Simulation summary

1. rhombohedral Cu3Co3Se8 in R-3m, rhombohedral, double counting: fixed, bands: pbesol, kelvin: 600: PBEsol+DMFT at 600 K with a fixed double counting, paramagnetic paramagnet's gap by DMFT 0.0 eV, mass enhancement by DMFT 1.10
2. cubic ZnTi2Te4 in Fd-3m, cubic, double counting: fixed, bands: pbesol, kelvin: 600: PBEsol+DMFT at 600 K with a fixed double counting, paramagnetic paramagnet's gap by DMFT 0.0 eV, mass enhancement by DMFT 1.96, electronic heat capacity coefficient γ by DMFT, per formula unit 46.1 mJ/(mol K²), paramagnet's largest lasting local moment along one axis by DMFT 0.76 μB, largest instantaneous local moment along one axis by DMFT 1.66 μB
3. Fe3Al5 in P4/mmm, double counting: fixed, bands: pbesol, kelvin: 600: PBEsol+DMFT at 600 K with a fixed double counting, paramagnetic paramagnet's gap by DMFT 0.0 eV, mass enhancement by DMFT 1.45, electronic heat capacity coefficient γ by DMFT, per formula unit 17.4 mJ/(mol K²), paramagnet's largest lasting local moment along one axis by DMFT 0.33 μB, largest instantaneous local moment along one axis by DMFT 1.65 μB
4. Ni2Pd3Cu in P4mm: PBEsol+DMFT at 600 K with a fixed double counting, paramagnetic paramagnet's gap by DMFT 0.0 eV, mass enhancement by DMFT 2.00, electronic heat capacity coefficient γ by DMFT, per formula unit 67.1 mJ/(mol K²), largest instantaneous local moment along one axis by DMFT 1.07 μB, paramagnet's largest lasting local moment along one axis by DMFT 0.51 μB
5. CrNb6O4 in I4mm, j: 0.85, double counting: following, bands: pbesol, kelvin: 600: PBEsol+DMFT at 600 K with J = 0.85 eV, paramagnetic paramagnet's gap by DMFT 0.0 eV, mass enhancement by DMFT 1.50, electronic heat capacity coefficient γ by DMFT, per formula unit 17.8 mJ/(mol K²), paramagnet's largest lasting local moment along one axis by DMFT 1.13 μB, largest instantaneous local moment along one axis by DMFT 2.46 μB
6. cubic Ta4Fe4Ru4Al3Sn in P-43m, cubic, double counting: fixed, bands: pbesol, kelvin: 600: PBEsol+DMFT at 600 K with a fixed double counting, paramagnetic paramagnet's gap by DMFT 0.0 eV, mass enhancement by DMFT 1.48, electronic heat capacity coefficient γ by DMFT, per formula unit 28.2 mJ/(mol K²), paramagnet's largest lasting local moment along one axis by DMFT 0.36 μB, largest instantaneous local moment along one axis by DMFT 1.70 μB
7. orthorhombic CrMn4C3 in Cmcm, orthorhombic, double counting: fixed, bands: pbesol, kelvin: 600: PBEsol+DMFT at 600 K with a fixed double counting, paramagnetic paramagnet's gap by DMFT 0.0 eV, mass enhancement by DMFT 1.64, electronic heat capacity coefficient γ by DMFT, per formula unit 32.9 mJ/(mol K²), paramagnet's largest lasting local moment along one axis by DMFT 0.59 μB, largest instantaneous local moment along one axis by DMFT 2.04 μB
8. rhombohedral Ti5Te6 in R-3, rhombohedral, double counting: fixed, bands: r2scan, kelvin: 600: r2SCAN+DMFT at 600 K with a fixed double counting, paramagnetic paramagnet's gap by DMFT 0.0 eV, paramagnet's largest lasting local moment along one axis by DMFT 0.84 μB, largest instantaneous local moment along one axis by DMFT 1.75 μB
9. orthorhombic TlCu3Ti2Se5 in Cmcm, orthorhombic, double counting: fixed, bands: pbesol, kelvin: 600: PBEsol+DMFT at 600 K with a fixed double counting, paramagnetic paramagnet's gap by DMFT 0.0 eV, mass enhancement by DMFT 2.31, electronic heat capacity coefficient γ by DMFT, per formula unit 69.9 mJ/(mol K²), paramagnet's largest lasting local moment along one axis by DMFT 0.95 μB, largest instantaneous local moment along one axis by DMFT 1.66 μB
10. Ba2Mn3Sb2O2 in I4/mmm: PBEsol+DMFT at 600 K with a fixed double counting, paramagnetic paramagnet's gap by DMFT 0.0 eV, largest instantaneous local moment along one axis by DMFT 4.72 μB, paramagnet's largest lasting local moment along one axis by DMFT 4.69 μB
11. monoclinic vanadium ditelluride (VTe2) in C2/m, monoclinic, double counting: fixed, kelvin: 600: PBEsol+DMFT at 600 K with a fixed double counting, paramagnetic paramagnet's gap by DMFT 0.0 eV, mass enhancement by DMFT 2.20, electronic heat capacity coefficient γ by DMFT, per formula unit 19.9 mJ/(mol K²), paramagnet's largest lasting local moment along one axis by DMFT 1.20 μB, largest instantaneous local moment along one axis by DMFT 2.19 μB
12. LiFe3Al4 in I4/mmm, double counting: fixed, bands: r2scan, kelvin: 600: r2SCAN+DMFT at 600 K with a fixed double counting, paramagnetic paramagnet's gap by DMFT 0.0 eV, mass enhancement by DMFT 1.46, electronic heat capacity coefficient γ by DMFT, per formula unit 13.8 mJ/(mol K²), paramagnet's largest lasting local moment along one axis by DMFT 0.37 μB, largest instantaneous local moment along one axis by DMFT 1.63 μB
13. orthorhombic Mn6SiB2 in Immm, orthorhombic: r2SCAN+DMFT at 600 K with a fixed double counting, paramagnetic paramagnet's gap by DMFT 0.0 eV, largest instantaneous local moment along one axis by DMFT 2.38 μB, paramagnet's largest lasting local moment along one axis by DMFT 1.44 μB
14. hexagonal Mn2AlC in P6_3/mmc, hexagonal, double counting: fixed, bands: pbesol, kelvin: 600: PBEsol+DMFT at 600 K with a fixed double counting, paramagnetic paramagnet's gap by DMFT 0.0 eV, mass enhancement by DMFT 3.90, electronic heat capacity coefficient γ by DMFT, per formula unit 104.4 mJ/(mol K²), paramagnet's largest lasting local moment along one axis by DMFT 1.50 μB, largest instantaneous local moment along one axis by DMFT 2.39 μB
15. tetragonal MnTaN in P4/nmm, tetragonal, double counting: following, bands: pbesol, kelvin: 600: PBEsol+DMFT at 600 K, paramagnetic paramagnet's gap by DMFT 0.0 eV, mass enhancement by DMFT 2.70, electronic heat capacity coefficient γ by DMFT, per formula unit 35.3 mJ/(mol K²), paramagnet's largest lasting local moment along one axis by DMFT 1.23 μB, largest instantaneous local moment along one axis by DMFT 2.23 μB
16. La2Co4Cu5Ag in Pmmm, double counting: fixed, bands: pbesol, kelvin: 600: PBEsol+DMFT at 600 K with a fixed double counting, paramagnetic paramagnet's gap by DMFT 0.0 eV, mass enhancement by DMFT 2.08, electronic heat capacity coefficient γ by DMFT, per formula unit 82.6 mJ/(mol K²), paramagnet's largest lasting local moment along one axis by DMFT 0.76 μB, largest instantaneous local moment along one axis by DMFT 1.57 μB
17. tetragonal Ba3Fe2Sc2Si2O5 in I4/mmm, tetragonal, double counting: following, bands: r2scan, kelvin: 600: r2SCAN+DMFT at 600 K, paramagnetic paramagnet's gap by DMFT 0.0 eV, lasting local moment by DMFT 0.95 μB, instantaneous local moment by DMFT 1.96 μB
18. FeAlSi2 in Cmcm: PBEsol+DMFT at 600 K with a fixed double counting, paramagnetic paramagnet's gap by DMFT 0.0 eV, mass enhancement by DMFT 1.17, electronic heat capacity coefficient γ by DMFT, per formula unit 4.5 mJ/(mol K²), largest instantaneous local moment along one axis by DMFT 1.57 μB, paramagnet's largest lasting local moment along one axis by DMFT 0.10 μB
19. hexagonal Nb2Fe3Al in P6_3/mmc, hexagonal, double counting: fixed, bands: pbesol, kelvin: 600: PBEsol+DMFT at 600 K with a fixed double counting, paramagnetic paramagnet's gap by DMFT 0.0 eV, mass enhancement by DMFT 2.53, electronic heat capacity coefficient γ by DMFT, per formula unit 91.7 mJ/(mol K²), paramagnet's largest lasting local moment along one axis by DMFT 1.10 μB, largest instantaneous local moment along one axis by DMFT 2.05 μB
20. Ba3RhNb4O15 in P4/mbm, double counting: following, bands: r2scan, kelvin: 600: r2SCAN+DMFT at 600 K, paramagnetic paramagnet's gap by DMFT 0.0 eV, mass enhancement by DMFT 1.28, electronic heat capacity coefficient γ by DMFT, per formula unit 9.4 mJ/(mol K²), paramagnet's largest lasting local moment along one axis by DMFT 0.24 μB, largest instantaneous local moment along one axis by DMFT 1.30 μB
21. Co2Ga3 in P-3m1, double counting: fixed, bands: pbesol, kelvin: 600: PBEsol+DMFT at 600 K with a fixed double counting, paramagnetic paramagnet's gap by DMFT 0.0 eV, mass enhancement by DMFT 1.42, electronic heat capacity coefficient γ by DMFT, per formula unit 17.0 mJ/(mol K²), paramagnet's largest lasting local moment along one axis by DMFT 0.22 μB, largest instantaneous local moment along one axis by DMFT 1.39 μB
22. LiCr4GaC2 in Pmma, double counting: fixed, bands: pbesol, kelvin: 600: PBEsol+DMFT at 600 K with a fixed double counting, paramagnetic paramagnet's gap by DMFT 0.0 eV, mass enhancement by DMFT 1.59, electronic heat capacity coefficient γ by DMFT, per formula unit 32.5 mJ/(mol K²), paramagnet's largest lasting local moment along one axis by DMFT 0.70 μB, largest instantaneous local moment along one axis by DMFT 2.15 μB
23. tetragonal VPd6Ga in P4/mmm, tetragonal, double counting: fixed, bands: pbesol, kelvin: 600: PBEsol+DMFT at 600 K with a fixed double counting, paramagnetic paramagnet's gap by DMFT 0.0 eV, mass enhancement by DMFT 1.88, electronic heat capacity coefficient γ by DMFT, per formula unit 30.0 mJ/(mol K²), paramagnet's largest lasting local moment along one axis by DMFT 1.10 μB, largest instantaneous local moment along one axis by DMFT 2.15 μB
24. monoclinic Fe3Sn6Sb in C2/m, monoclinic, double counting: fixed, bands: r2scan, kelvin: 600: r2SCAN+DMFT at 600 K with a fixed double counting, paramagnetic paramagnet's gap by DMFT 0.0 eV, paramagnet's largest lasting local moment along one axis by DMFT 0.92 μB, largest instantaneous local moment along one axis by DMFT 1.98 μB
25. Ni2Pt3 in P-1: PBEsol+DMFT at 600 K with a fixed double counting, paramagnetic paramagnet's gap by DMFT 0.0 eV, mass enhancement by DMFT 1.57, electronic heat capacity coefficient γ by DMFT, per formula unit 37.6 mJ/(mol K²), largest instantaneous local moment along one axis by DMFT 1.07 μB, paramagnet's largest lasting local moment along one axis by DMFT 0.37 μB
26. tetragonal Fe3Ni2Cu3 in P4/mmm, tetragonal: PBEsol+DMFT at 600 K with a fixed double counting, paramagnetic paramagnet's gap by DMFT 0.0 eV, largest instantaneous local moment along one axis by DMFT 2.57 μB, paramagnet's largest lasting local moment along one axis by DMFT 2.20 μB
27. MgPd2 in Pnma: r2SCAN+DMFT at 600 K with a fixed double counting, paramagnetic paramagnet's gap by DMFT 0.0 eV, mass enhancement by DMFT 1.00, electronic heat capacity coefficient γ by DMFT, per formula unit 1.1 mJ/(mol K²), largest instantaneous local moment along one axis by DMFT 0.39 μB, paramagnet's largest lasting local moment along one axis by DMFT 0.00 μB
28. Sc2ZrCoPd8 in P4/mmm, double counting: fixed, bands: r2scan, kelvin: 600: r2SCAN+DMFT at 600 K with a fixed double counting, paramagnetic paramagnet's gap by DMFT 0.0 eV, paramagnet's largest lasting local moment along one axis by DMFT 0.80 μB
29. cubic ZrTcZn4 in F-43m, cubic: PBEsol+DMFT at 600 K with a fixed double counting, paramagnetic paramagnet's gap by DMFT 0.0 eV, mass enhancement by DMFT 1.10, electronic heat capacity coefficient γ by DMFT, per formula unit 9.1 mJ/(mol K²), largest instantaneous local moment along one axis by DMFT 1.69 μB, paramagnet's largest lasting local moment along one axis by DMFT 0.15 μB
30. NbNiC in P4/nmm, double counting: fixed, bands: pbesol, kelvin: 600: PBEsol+DMFT at 600 K with a fixed double counting, paramagnetic paramagnet's gap by DMFT 0.0 eV, mass enhancement by DMFT 1.38, electronic heat capacity coefficient γ by DMFT, per formula unit 6.4 mJ/(mol K²), paramagnet's largest lasting local moment along one axis by DMFT 0.14 μB, largest instantaneous local moment along one axis by DMFT 1.66 μB
31. tetragonal Ti2V3H in I-4m2, tetragonal, double counting: fixed, bands: pbesol, kelvin: 600: PBEsol+DMFT at 600 K with a fixed double counting, paramagnetic paramagnet's gap by DMFT 0.0 eV, mass enhancement by DMFT 1.34, electronic heat capacity coefficient γ by DMFT, per formula unit 27.5 mJ/(mol K²), paramagnet's largest lasting local moment along one axis by DMFT 0.50 μB, largest instantaneous local moment along one axis by DMFT 1.99 μB
32. monoclinic Y5RuRh4H30 in C2/m, monoclinic, double counting: fixed, bands: pbesol, kelvin: 600: PBEsol+DMFT at 600 K with a fixed double counting, paramagnetic paramagnet's gap by DMFT 0.0 eV, paramagnet's largest lasting local moment along one axis by DMFT 0.80 μB, largest instantaneous local moment along one axis by DMFT 1.49 μB